Calculated properties

When F substituting for one Cu atom at a depth of 1.2 Å in Cu(110) (fluorine relaxes away from the ideal site) is calculated with BEEF-vdW on rescaled rev-vdW-DF2 geometries (remark: the same calculation in rev-vdW-DF2 missed its lab check on pure metals), the energy to replace one copper atom with fluorine, referred to gaseous HF less half a molecule of H2 and to solid copper is 0.21 eV and the segregation energy relative to the equivalent site 3.7 Å below the surface (negative if this site is favored) is -1.49 eV.
We ran r2SCAN+rVV10 on rescaled rev-vdW-DF2 geometries on stepped Ru(10-15) with one Ru atom at a depth of 3.9 Å replaced by Mo (remark: the same calculation in rev-vdW-DF2 missed its lab check on pure metals) and found that its substitutional energy of Mo at the Ru site (μ_Mo and μ_Ru from the pure solids) is -0.34 eV.
We ran r2SCAN+rVV10 on rescaled rev-vdW-DF2 geometries on Sn substituting for one Mo atom at a depth of 0.7 Å in Mo(111) (remark: the same calculation in rev-vdW-DF2 missed its lab check on pure metals) and found that its formation energy of substitutional Sn on the Mo site (relative to bulk solid α-Sn and Mo) is -0.68 eV and its segregation energy relative to the equivalent site 5.2 Å below the surface (negative if this site is favored) is -1.69 eV.
We ran BEEF-vdW on rescaled rev-vdW-DF2 geometries on B substituted for one Ta atom 3.3 Å beneath the N-terminated (10-11) surface of ε-TaN (boron relaxes away from the ideal site) (remark: the same calculation in rev-vdW-DF2 missed its lab check on pure metals) and found that its substitution energy E_sub with BH3 gas minus 3/2 H2 as the B reservoir and solid Ta as the Ta reservoir is 2.68 eV.
We ran r2SCAN+rVV10 on rescaled rev-vdW-DF2 geometries on substitutional P at the Ru site 4.3 Å below the Al-terminated RuAl(100) surface (remark: the same calculation in rev-vdW-DF2 missed its lab check on pure metals) and found that its substitution energy E_sub with PH3 gas minus 3/2 H2 as the P reservoir and solid Ru as the Ru reservoir is 0.87 eV.
When H in place of one Al atom in the top plane of the Al/Sc-terminated Al3Sc(111) surface (H sits at the side of the vacancy, whose formation is included) is calculated with r2SCAN+rVV10 on rescaled rev-vdW-DF2 geometries (remark: the same calculation in rev-vdW-DF2 missed its lab check on pure metals; metastable, as the impurity lies lower away from the site), the substitution energy (H taken from gaseous ½ H2, Al returned to solid Al) is 0.70 eV and the segregation energy relative to the equivalent site 4.9 Å below the surface (negative if this site is favored) is -0.99 eV.
When F in place of one Si atom 2.5 Å below the Si-terminated tetragonal MoSi2(112) surface is calculated with r2SCAN+rVV10 on rescaled rev-vdW-DF2 geometries (remark: the same calculation in rev-vdW-DF2 missed its lab check on pure metals), the energy to replace one silicon atom with fluorine, referred to gaseous HF less half a molecule of H2 and to solid silicon is 3.27 eV and the segregation energy relative to the equivalent site 4.4 Å below the surface (negative if this site is favored) is -0.20 eV.
We ran rev-vdW-DF2 on carbon substituting for a single nickel atom 0.7 Å beneath the nickel-terminated (100) surface of delta-Ni2Si (lattice parameters b < a < c, C moves off the lattice site on relaxation) (remark: this method missed its lab check on pure metals; the clean slab may be magnetic) and found that its energy of substituting carbon from gaseous CH4 less 2 H2 for nickel, with the removed atom going to ferromagnetic solid nickel is 3.65 eV.
When the Si-terminated PtSi(011) surface with one Si atom at 3.1 Å depth replaced by F (indexed with b < a < c) is calculated with RPBE on rescaled rev-vdW-DF2 geometries (remark: the same calculation in rev-vdW-DF2 missed its lab check on pure metals), the energy to replace one silicon atom with fluorine, referred to gaseous HF less half a molecule of H2 and to solid silicon is 2.57 eV and the segregation energy relative to the equivalent site 5.1 Å below the surface (negative if this site is favored) is 0.00 eV.
We ran r2SCAN+rVV10 on rescaled rev-vdW-DF2 geometries on a single Sb_Si defect 4.4 Å beneath the Si-terminated (111) surface of C54-TiSi2 (a < b < c setting) (remark: the same calculation in rev-vdW-DF2 missed its lab check on pure metals; the clean surface is partly reconstructed) and found that its substitution energy E_sub with SbH3 gas minus 3/2 H2 as the Sb reservoir and solid Si as the Si reservoir is -0.16 eV.
We ran RPBE on rescaled rev-vdW-DF2 geometries on Ti in place of one Si atom 1.9 Å below the Co/Si-terminated CoSi2(110) surface (remark: the same calculation in rev-vdW-DF2 missed its lab check on pure metals) and found that its substitutional energy of Ti at the Si site (μ_Ti and μ_Si from the pure solids) is -0.33 eV and its segregation energy relative to the equivalent site 3.8 Å below the surface (negative if this site is favored) is -0.07 eV.
When Al in place of one Si atom 5.0 Å below the Si/Ti-terminated TiSi(210) surface (axes b < c < a) is calculated with RPBE on rescaled rev-vdW-DF2 geometries (remark: the same calculation in rev-vdW-DF2 missed its lab check on pure metals), the substitutional energy of Al at the Si site (μ_Al and μ_Si from the pure solids) is 0.89 eV.
When C in place of one Ti atom 0.2 Å below the TiN(100) surface (C relaxes off the site) is calculated with RPBE on rescaled rev-vdW-DF2 geometries (remark: the same calculation in rev-vdW-DF2 missed its lab check on pure metals; a host atom moved far off its site), the reaction energy for C substitution on the Ti site, consuming CH4(g) and producing 2 H2(g) and Ti(s) is 6.12 eV.
We ran BEEF-vdW on rescaled rev-vdW-DF2 geometries on Pt in place of one Si atom 1.9 Å below the Si-terminated TaSi2(10-12) surface (remark: the same calculation in rev-vdW-DF2 missed its lab check on pure metals) and found that its substitutional energy of Pt at the Si site (μ_Pt and μ_Si from the pure solids) is 0.70 eV and its segregation energy relative to the equivalent site 4.2 Å below the surface (negative if this site is favored) is -0.34 eV.
We ran rev-vdW-DF2 on substitutional Sn at the Nb site 4.1 Å below the Si-terminated NbSi2(10-12) surface (remark: this method missed its lab check on pure metals) and found that its formation energy of substitutional Sn on the Nb site (relative to bulk solid α-Sn and Nb) is 4.51 eV.
When substitutional Hf at the Ti site 4.2 Å below the Al-terminated γ-TiAl(110) surface (indexed on the four-atom unit cell) is calculated with BEEF-vdW on rescaled rev-vdW-DF2 geometries (remark: the same calculation in rev-vdW-DF2 missed its lab check on pure metals), the substitutional energy of Hf at the Ti site (μ_Hf and μ_Ti from the pure solids) is 0.26 eV.
We ran rev-vdW-DF2 on substitutional Ag at a top-layer Si site of Ni/Si-terminated NiSi(111) (indexed with b < a < c) (remark: this method missed its lab check on pure metals) and found that its substitutional energy of Ag at the Si site (μ_Ag and μ_Si from the pure solids) is 0.79 eV and its segregation energy relative to the equivalent site 4.9 Å below the surface (negative if this site is favored) is -1.08 eV.
We ran rev-vdW-DF2 on Ta substituting for one Ir atom in the first layer of the Ir(111) surface (remark: this method missed its lab check on pure metals) and found that its substitutional energy of Ta at the Ir site (μ_Ta and μ_Ir from the pure solids) is -1.99 eV and its segregation energy relative to the equivalent site 4.4 Å below the surface (negative if this site is favored) is 0.25 eV.
We ran r2SCAN+rVV10 on rescaled rev-vdW-DF2 geometries on Mg substituting for one Nb atom in the first layer of the Nb(110) surface (remark: the same calculation in rev-vdW-DF2 missed its lab check on pure metals) and found that its substitutional energy of Mg at the Nb site (μ_Mg and μ_Nb from the pure solids) is -0.19 eV and its segregation energy relative to the equivalent site 4.6 Å below the surface (negative if this site is favored) is -1.03 eV.
When W substituting for one Ta atom in the first layer of the Ta(110) surface is calculated with rev-vdW-DF2 (remark: this method missed its lab check on pure metals), the substitutional energy of W at the Ta site (μ_W and μ_Ta from the pure solids) is 0.18 eV and the segregation energy relative to the equivalent site 4.6 Å below the surface (negative if this site is favored) is 0.40 eV.
When Mg in place of one Si atom in the top plane of the Si-terminated tetragonal WSi2(112) surface is calculated with BEEF-vdW on rescaled rev-vdW-DF2 geometries (remark: the same calculation in rev-vdW-DF2 missed its lab check on pure metals), the substitutional energy of Mg at the Si site (μ_Mg and μ_Si from the pure solids) is -0.38 eV and the segregation energy relative to the equivalent site 4.4 Å below the surface (negative if this site is favored) is -1.91 eV.
When S in place of one Ni atom 5.2 Å below the ferromagnetic Ni(100) surface is calculated with BEEF-vdW on rescaled rev-vdW-DF2 geometries (remark: the same calculation in rev-vdW-DF2 missed its lab check on pure metals), the formation energy of substitutional S from gaseous H2S, yielding H2 gas and ferromagnetic bulk Ni is 0.55 eV.
When Sb in place of one Si atom 4.6 Å below the Si-terminated NiSi2(111) surface is calculated with rev-vdW-DF2 (remark: this method missed its lab check on pure metals), the substitution energy E_sub with SbH3 gas minus 3/2 H2 as the Sb reservoir and solid Si as the Si reservoir is 0.29 eV.
When the Al-terminated Al3Ta(110) surface with one Al atom at 5.3 Å depth replaced by Sn is calculated with r2SCAN+rVV10 on rescaled rev-vdW-DF2 geometries (remark: the same calculation in rev-vdW-DF2 missed its lab check on pure metals), the formation energy of substitutional Sn on the Al site (relative to bulk solid α-Sn and Al) is 1.13 eV.